Simulation summary

According to DFT-r2SCAN, BaMnCoP2 [#67] has a formation energy per atom of -0.88 eV per atom.